Computed values

Calculations on the (100) surface of Rb5CuO2S (P4/mmm) with r2SCAN+rVV10 yield an ionization energy of 1.98 eV. Calculations on the (001) face of Lu(OH)2Cl (P2_1/m, monoclinic) with r2SCAN+rVV10 yield an ionization energy of 7.63 eV. Calculations on the (001) surface of Cd3AsCl3 (Pnma) with r2SCAN+rVV10 yield an ionization energy of 6.21 eV. With r2SCAN+rVV10, we obtain for the (110) surface of TiSn4O10 (P-421m) an ionization energy of 7.83 eV. With r2SCAN meta-GGA, we obtain for the (111) face of CsCl-type SrS an ionization energy of 3.89 eV. Calculations on the (010) face of Hg6Si2O7 (C2/m, monoclinic) with r2SCAN meta-GGA yield an ionization energy of 5.86 eV. Calculations on the (10-11) face of CaAl2Si2-type BaCd2As2 with r2SCAN meta-GGA yield an ionization energy of 3.80 eV. Calculations on the (100) face of BaLaCuO2(BO3) (P4bm, tetragonal) with r2SCAN meta-GGA yield an ionization energy of 5.40 eV.